First-principles data

* LiScIn2Br6 [Fm-3m]: r2SCAN+rVV10 with independent particles and HSE06's gap ion-clamped dielectric constant within the independent-particle approximation (IPA) 4.48, Abbe's number 16.1, polarization-dependent absorption edge shift 0.00 eV, linear absorption coefficient at a wavelength of 589 nm 0.00 per μm
* Li3LaSbAs [P2/m], gap: G0W0, wavelength: 1064, thickness: 500: r2SCAN with independent particles and G0W0's gap ion-clamped dielectric constant within the independent-particle approximation (IPA) 11.39
* ScTa2O2N3 [Cmcm]: r2SCAN with independent particles and HSE06's gap ion-clamped dielectric constant within the independent-particle approximation (IPA) 6.46, polarization-dependent absorption edge shift 0.86 eV, theoretical maximum solar cell efficiency for a film 500 nm thick 9.8 %, linear absorption coefficient at a wavelength of 589 nm 0.00 per μm
* ordered Ga0.5Al0.5Sb [R3m]: r2SCAN+rVV10 with independent particles and r2SCAN+rVV10's gap ion-clamped dielectric constant within the independent-particle approximation (IPA) 12.78, polarization-dependent absorption edge shift 0.21 eV
* LaCdAsO [P4/nmm]: r2SCAN with independent particles and r2SCAN's gap ion-clamped dielectric constant within the independent-particle approximation (IPA) 9.78, polarization-dependent absorption edge shift 0.60 eV
* NbS2Cl2 [C2/m]: r2SCAN+rVV10 with independent particles and r2SCAN+rVV10's gap ion-clamped dielectric constant within the independent-particle approximation (IPA) 6.55
* Li3LaSb2 [P-3m1]: r2SCAN+rVV10 with independent particles and G0W0's gap ion-clamped dielectric constant within the independent-particle approximation (IPA) 12.53, polarization-dependent absorption edge shift 0.02 eV, theoretical maximum solar cell efficiency for a film 500 nm thick 4.6 %, linear absorption coefficient at a wavelength of 1064 nm 0.00 per μm
* Li3LuF6 [R3], gap: HSE06, wavelength: 589, thickness: 500: r2SCAN+rVV10 with independent particles and HSE06's gap ion-clamped dielectric constant within the independent-particle approximation (IPA) 2.11
* RbLiPb2Te3 [R3m], gap: own, wavelength: 589, thickness: 500: r2SCAN+rVV10 with independent particles and r2SCAN+rVV10's gap ion-clamped dielectric constant within the independent-particle approximation (IPA) 10.78
* NaReP2 [P63/mmc]: r2SCAN+rVV10 with independent particles and G0W0's gap ion-clamped dielectric constant within the independent-particle approximation (IPA) 13.17, polarization-dependent absorption edge shift 0.54 eV, theoretical maximum solar cell efficiency for a film 500 nm thick 29.5 %, linear absorption coefficient at a wavelength of 1064 nm 0.00 per μm
* Li7SbS6 [R3]: an independent-particle absorption spectrum (r2SCAN, shifted to HSE06's gap) ion-clamped dielectric constant within the independent-particle approximation (IPA) 4.59, zero-frequency birefringence at the independent-particle level 0.073, static refractive index in the independent-particle approximation 2.14, polarization-dependent absorption edge shift 0.16 eV, calculated offset of the absorption edge above E_g 0.63 eV
* Rb2NiF6 [Fm-3m]: r2SCAN+rVV10 with independent particles and r2SCAN+rVV10's gap ion-clamped dielectric constant within the independent-particle approximation (IPA) 2.90, polarization-dependent absorption edge shift 0.00 eV
* Cs2Te3 [Cmc21]: r2SCAN+rVV10 with independent particles and HSE06's gap ion-clamped dielectric constant within the independent-particle approximation (IPA) 7.51, polarization-dependent absorption edge shift 0.38 eV, theoretical maximum solar cell efficiency for a film 500 nm thick 29.3 %, linear absorption coefficient at a wavelength of 589 nm 22.84 per μm
* W2O5Cl2 [Cmm2]: an independent-particle absorption spectrum (r2SCAN+D4, shifted to HSE06's gap) ion-clamped dielectric constant within the independent-particle approximation (IPA) 5.03, zero-frequency birefringence at the independent-particle level 0.365, static refractive index in the independent-particle approximation 2.24, calculated offset of the absorption edge above E_g 0.06 eV
* Rb4HgAs2 [R-3m]: an independent-particle absorption spectrum (r2SCAN, shifted to HSE06's gap) ion-clamped dielectric constant within the independent-particle approximation (IPA) 5.42, polarization-dependent absorption edge shift 0.20 eV, calculated offset of the absorption edge above E_g 0.80 eV
* ordered Mg0.25Cd0.75Se [P-43m]: r2SCAN with independent particles and rev-vdW-DF2's gap ion-clamped dielectric constant within the independent-particle approximation (IPA) 6.74, polarization-dependent absorption edge shift 0.00 eV
* LiCuHfSe3 [Cmc21], gap: HSE06, wavelength: 589, thickness: 500: PBE with independent particles and HSE06's gap ion-clamped dielectric constant within the independent-particle approximation (IPA) 9.00
* GeAs2Te4 [R-3m]: r2SCAN with independent particles and optB86b-vdW's gap ion-clamped dielectric constant within the independent-particle approximation (IPA) 76.87, polarization-dependent absorption edge shift 0.01 eV
* Cd4N2Te [R3]: r2SCAN with independent particles and r2SCAN's gap ion-clamped dielectric constant within the independent-particle approximation (IPA) 6.88, polarization-dependent absorption edge shift 0.59 eV
* TiGe2N4 [R-3]: r2SCAN with independent particles and HSE06's gap ion-clamped dielectric constant within the independent-particle approximation (IPA) 5.23, Abbe's number 21.3, polarization-dependent absorption edge shift 0.12 eV, linear absorption coefficient at a wavelength of 589 nm 0.00 per μm
* Ba(N3)Cl [P21/m], gap: HSE06, wavelength: 589, thickness: 500: r2SCAN+rVV10 with independent particles and HSE06's gap ion-clamped dielectric constant within the independent-particle approximation (IPA) 3.49
* alpha-Ca3Al2N4: r2SCAN with independent particles and HSE06's gap ion-clamped dielectric constant within the independent-particle approximation (IPA) 4.84, Abbe's number 17.4, polarization-dependent absorption edge shift 0.24 eV, linear absorption coefficient at a wavelength of 589 nm 0.00 per μm
* In2PO2N [Cmc21]: r2SCAN with independent particles and HSE06's gap ion-clamped dielectric constant within the independent-particle approximation (IPA) 6.75, polarization-dependent absorption edge shift 1.07 eV, theoretical maximum solar cell efficiency for a film 500 nm thick 22.0 %, linear absorption coefficient at a wavelength of 589 nm 3.76 per μm
* InI [Cmcm]: r2SCAN+rVV10 with independent particles and HSE06's gap ion-clamped dielectric constant within the independent-particle approximation (IPA) 8.94, polarization-dependent absorption edge shift 0.61 eV, theoretical maximum solar cell efficiency for a film 30 nm thick 9.3 %, linear absorption coefficient at a wavelength of 589 nm 3.45 per μm [experiment: electronic permittivity 7.7]